Computed values

When 1T-HfSe2 (P-3m1) is calculated with rev-vdW-DF2, the formation energy is -1.35 eV/atom.
We ran DFT (PBEsol) on zinc diphosphide (ZnP<sub>2</sub>) (Pna2<sub>1</sub>) and found that its formation energy is -0.24 eV/atom. In experiments on ZnP2 (tetragonal, P41212), the formation enthalpy is -101.7 kJ/mol (298 K).
We ran DFT (PBEsol) on tantalum niobium germanide (Ta<sub>2</sub>Nb<sub>3</sub>Ge) (Cmmm) and found that its formation energy is -0.16 eV/atom.
We ran PET-MAD-S 1.6 (machine-learned potential) on the Pd-Sn-Pb compound Pd<sub>7</sub>Sn<sub>7</sub>Pb (Pm) and found that its formation energy is -0.43 eV/atom.
When HfNb<sub>3</sub>CN<sub>2</sub> (Imm2) is calculated with MACE-MPA-0 (machine-learned potential), the formation energy is -0.95 eV/atom.
When lead mercury sulfide (Pb<sub>2</sub>HgS<sub>3</sub>) (C2/m) is calculated with SCAN+rVV10 (remark: doubtful: it includes the strain energy of another functional's geometry), the formation energy is -0.44 eV/atom.
When tantalum iridium germanide (TaIrGe) (Pnma) is calculated with r2SCAN meta-GGA, the formation energy is -0.50 eV/atom.
When ordered RhAl<sub>0.125</sub>Ga<sub>0.875</sub> (R3) is calculated with r2SCAN meta-GGA, the formation energy is -0.70 eV/atom.
When barium strontium calcium oxide (Ba<sub>3</sub>Sr<sub>2</sub>CaO<sub>6</sub>) (C2) is calculated with HSE06 hybrid DFT, the formation energy is -2.69 eV/atom.
We ran TM on the Ba-Au-Tl-In compound Ba<sub>2</sub>Au<sub>6</sub>Tl<sub>3</sub>In<sub>3</sub> (Pm) (remark: doubtful: it includes the strain energy of another functional's geometry) and found that its formation energy is -0.35 eV/atom.
We ran r2SCAN+rVV10 on scandium tin sulfide (Sc<sub>2</sub>SnS<sub>4</sub>) (P4/mmm) (remark: doubtful: it includes the strain energy of another functional's geometry) and found that its formation energy is -1.51 eV/atom.
We ran SOGGA on the Mn-Co compound Mn<sub>5</sub>Co<sub>2</sub> (C2/c) (remark: doubtful: it includes the strain energy of another functional's geometry) and found that its formation energy is -0.07 eV/atom.
We ran DFT (PBEsol) on zinc tantalum nitride (Zn<sub>2</sub>TaN<sub>3</sub>) (Cmc2<sub>1</sub>) and found that its formation energy is -0.57 eV/atom.
We ran DFT (PBEsol) on thallium bromide (TlBr) (P6<sub>3</sub>/mmc) and found that its formation energy is -0.87 eV/atom. Experiment gives TlBr (CsCl type, Pm-3m) a formation enthalpy of -173 kJ/mol.
We ran r2SCAN meta-GGA on Ga<sub>3</sub>BP<sub>4</sub> (Amm2) and found that its formation energy is -0.25 eV/atom.
When the Au-Cu-Sn compound AuCu<sub>2</sub>Sn<sub>3</sub> (R-3) is calculated with optB88-vdW (remark: doubtful: it includes the strain energy of another functional's geometry), the formation energy is 0.04 eV/atom.